formula	system	theory	remark	vibrational frequency in the harmonic approximation [cm⁻¹]
α-cristobalite SiO2(101) surface with 4.9 single silanol groups per nm²	band of the umbrella of CH3 bonded to Hf (one mode per cell) at the reacting site after the step O-H* + Hf(MeCp)2Me(OMe) → O-Hf(MeCp)2Me* + MeOH, 1.6 nm² surface cell	PBEsol	such values missed their lab check in r2SCAN+rVV10; the product may have lower forms	1082